Calculated properties

We ran hybrid DFT (HSE06) on Fe7Pb7F34 in #12 (remark: not the ground state) and found that its formation energy per atom is -2.56 eV atom⁻¹.

We ran r2SCAN+D4+SOC on In3Se4 in #166 (remark: doubtful: it includes the strain energy of another functional's geometry) and found that its formation energy per atom is -0.66 eV atom⁻¹.

When CdRhSi2 in #129 is calculated with hybrid DFT (HSE06), the formation energy per atom is -0.32 eV atom⁻¹.

We ran DFT (PBEsol) on WPt4 in #87 and found that its formation energy per atom is -0.29 eV atom⁻¹.

When Sr4Bi2S in #139 is calculated with DFT (PBEsol), the formation energy per atom is -1.23 eV atom⁻¹.

When LaZnPTe in #166 is calculated with vdW-DF-C09 (remark: doubtful: it includes the strain energy of another functional's geometry), the formation energy per atom is -0.83 eV atom⁻¹.

When K3RhO4 in #139 is calculated with hybrid DFT (HSE06) (remark: doubtful: it includes the strain energy of another functional's geometry), the formation energy per atom is -1.05 eV atom⁻¹.

We ran MACE-MPA-0 (machine-learned potential) on Ni5CoPd3Pt in #25 and found that its formation energy per atom is 0.01 eV atom⁻¹.

We ran DFT (PBEsol) on Sr4CoNi3Ga8 in #8 and found that its formation energy per atom is -0.45 eV atom⁻¹.

When SrHOI in #12 is calculated with DFT (PBEsol), the formation energy per atom is -1.98 eV atom⁻¹.

When Pb3CdSnTe5 in R-3m (R3m order with 14% unlike pairs) is calculated with DFT (PBEsol), the formation energy per atom is -0.33 eV atom⁻¹.

We ran DFT (LDA) on Zr2HgSn in #123 (remark: doubtful: it includes the strain energy of another functional's geometry) and found that its formation energy per atom is -0.48 eV atom⁻¹.